First-principles data

| compound | symmetry | system | method | result |
|---|---|---|---|---|
| RhCd4 | Im-3m | - | r²SCAN | ρ_calc 7.71 g/cm3; energy above the convex hull of competing phases 54 meV/atom; cohesive energy (E_coh) 2.05 eV/atom; total DOS at the Fermi energy 0.48 per eV per atom |
| Ti2Si2O7 | C2/m | - | r²SCAN | formation energy from the elements -3.05 eV/atom |
| IrLa2Ge3 | P6/mmm | (21-31) surface plane | r²SCAN | surface energy γ 1.12 J m⁻² |
| TiHf4C5 | I4/m | - | PBEsol+DMFT at 600 K with a fixed double counting, paramagnetic | theoretical paramagnetic-phase band gap from dynamical mean-field theory 0.0 eV; DMFT mass enhancement 1/Z 1.00; coefficient of the T-linear electronic heat capacity per formula unit in DMFT 3.2 mJ/(mol K²); largest equal-time local moment ⟨m_z²⟩^(1/2) from dynamical mean-field theory (DMFT) 1.48 μ_B; maximum persistent local magnetic moment along one axis in the paramagnetic state (DMFT) 0.00 μ_B |